DFT results

When ZrTiTe4 in P2/m (uniaxial [001] strain of +2%, laterally clamped) is calculated with HSE06+D3(BJ), the density of states within about 0.2 eV of the Fermi level is 0.184 states/eV per atom.
We ran BLYP on V2Re7 in P-3m1 and found that its density of states within about 0.2 eV of the Fermi level is 0.894 states/eV per atom.
When 1T-PtSe2 in P-3m1 is calculated with HSE06+D3(BJ), the density of states within about 0.2 eV of the Fermi level is 0.068 states/eV per atom.
We ran r²SCAN+SOC on Hf2Cu2AlSiAs2 in P-4m2 and found that its density of states within about 0.2 eV of the Fermi level is 0.225 states/eV per atom.
When SrIr4P3 in P4/mmm is calculated with HSEsol, the density of states within about 0.2 eV of the Fermi level is 0.250 states/eV per atom.
When CdIrSn2 in Cmcm is calculated with DFT (LDA), the density of states within about 0.2 eV of the Fermi level is 0.366 states/eV per atom.
We ran DFT-r2SCAN on Au5Zn in P-62m (uniaxial [0001] strain of -1.5%, laterally clamped) and found that its density of states within about 0.2 eV of the Fermi level is 0.259 states/eV per atom and its uniaxial stress, positive in tension is -2.752 GPa.
We ran r²SCAN+SOC on PtCu3 in Pm-3m (+3% uniaxial strain along [110]) and found that its density of states within about 0.2 eV of the Fermi level is 0.443 states/eV per atom.
When CoCu in Pm-3m is calculated with DFT-PBEsol, the density of states within about 0.2 eV of the Fermi level is 0.834 states/eV per atom, the mean Fermi velocity is 3.231 10⁵ m/s, the spin polarisation near the Fermi level is -69.61 %, the elastic constant C11 is 196.1 GPa, the elastic constant C12 is 200.7 GPa and the elastic constant C44 is 171.2 GPa.
We ran DFT-PBEsol on V5Pd in C2/m (biaxially strained by -2.25% in the (001) plane, cell otherwise fixed) and found that its density of states within about 0.2 eV of the Fermi level is 0.855 states/eV per atom, its energy relative to the unstrained cell is 20.48 meV/atom and its mean in-plane stress, positive in tension is -11.67 GPa.
We ran DFT-HSE06 on YRuZn4 in F-43m and found that its density of states within about 0.2 eV of the Fermi level is 0.351 states/eV per atom, its shear modulus (Hill average) is 65.13 GPa, its Young's modulus (Hill average) is 164.2 GPa, its elastic constant C11 is 198.8 GPa, its elastic constant C12 is 72.26 GPa and its elastic constant C44 is 66.41 GPa.
When Ag3Zn in Fm-3m (keeping the Li3Zn lattice) is calculated with AM05, the density of states within about 0.2 eV of the Fermi level is 0.274 states/eV per atom and the mean Fermi velocity is 13.60 10⁵ m/s.
When Ta4Ga3Al in Pmm2 is calculated with r²SCAN+SOC, the density of states within about 0.2 eV of the Fermi level is 0.210 states/eV per atom.
We ran HSEsol on Sn2ZrS4Te2 in P-3m1 (at p = 8 GPa) and found that its density of states within about 0.2 eV of the Fermi level is 0.214 states/eV per atom.
When RuNiF6 in R-3 (on the lattice of FeNiF6) is calculated with DFT-r2SCAN, the density of states within about 0.2 eV of the Fermi level is 0.622 states/eV per atom, the spin polarisation near the Fermi level is -100 % and the largest spin moment on one atom is 1.756 μB.
We ran BEEF-vdW on Ni2In-type MnFeGe in P6_3/mmc (uniaxial strain ε = +2% along [1-100]) and found that its density of states within about 0.2 eV of the Fermi level is 0.738 states/eV per atom, its spin polarisation near the Fermi level is -14.41 % and its largest spin moment on one atom is 2.840 μB.